{"formula": "Nb4Ga3", "sg": "P6/mmm", "xc": "LDA (VWN)", "mean density of states in a window of roughly ±0.2 eV centred on E_F [states/eV per atom]": 0.849}
{"formula": "L12 Pd3V", "case": "biaxial ε_∥ = -1%, (001) plane", "xc": "AM05", "mean density of states in a window of roughly ±0.2 eV centred on E_F [states/eV per atom]": 1.140, "spin polarization near E_F [%]": 89.11, "largest local spin magnetic moment μ_spin [μ_B]": 1.274, "strain energy per atom [meV per atom]": 2.685, "⟨σ_∥⟩ (tension positive) [GPa]": -2.966}
{"formula": "cubic InIr7", "sg": "#225", "case": "lattice parameters set to Pt7In values", "xc": "N12-SX", "remark": "doubtful", "mean density of states in a window of roughly ±0.2 eV centred on E_F [states/eV per atom]": 0.715}
{"formula": "monoclinic ordered Sn2.5Si0.5Pb2", "sg": "#8", "xc": "HSEsol", "mean density of states in a window of roughly ±0.2 eV centred on E_F [states/eV per atom]": 0.106}
{"formula": "tetragonal Cu4Ti3Co", "sg": "#99", "case": "lattice parameters set to CoNi3Cu4 values", "xc": "hybrid DFT (HSE06)", "mean density of states in a window of roughly ±0.2 eV centred on E_F [states/eV per atom]": 0.451}
{"formula": "rhombohedral ordered ScAs0.5Sb0.5", "sg": "#166", "case": "+1.5% equibiaxial strain in (10-10), other strain components zero", "xc": "mBEEF", "mean density of states in a window of roughly ±0.2 eV centred on E_F [states/eV per atom]": 0.152, "Fermi velocity averaged over the Fermi surface [10⁵ m/s]": 6.358}
{"formula": "tetragonal Bi2NiSc", "sg": "#129", "case": "1.5 GPa", "xc": "DFT (LDA)", "mean density of states in a window of roughly ±0.2 eV centred on E_F [states/eV per atom]": 0.631}
{"formula": "rhombohedral Y4SeS2", "sg": "#166", "xc": "r²SCAN+rVV10", "mean density of states in a window of roughly ±0.2 eV centred on E_F [states/eV per atom]": 0.465, "modulus of rigidity (Hill average) [GPa]": 40.44, "E_VRH [GPa]": 103.6, "elastic stiffness coefficient c11 [GPa]": 141.5, "elastic stiffness coefficient c12 [GPa]": 31.63, "elastic stiffness coefficient c13 [GPa]": 58.44}
{"formula": "cubic AuLi2Sb", "sg": "#216", "xc": "LAK", "mean density of states in a window of roughly ±0.2 eV centred on E_F [states/eV per atom]": 0.063}
{"formula": "orthorhombic ZnMg3Cu4Au", "sg": "#42", "xc": "HISS", "mean density of states in a window of roughly ±0.2 eV centred on E_F [states/eV per atom]": 0.231}
{"formula": "hexagonal LaB4C4", "sg": "#187", "case": "+2.4% equibiaxial strain in (0001), other strain components zero", "xc": "MS1", "mean density of states in a window of roughly ±0.2 eV centred on E_F [states/eV per atom]": 0.399, "strain energy per atom [meV per atom]": 24.58, "⟨σ_∥⟩ (tension positive) [GPa]": 11.86}
{"formula": "tetragonal NbSrPO2", "sg": "#123", "xc": "DFT (LDA)", "mean density of states in a window of roughly ±0.2 eV centred on E_F [states/eV per atom]": 0.122}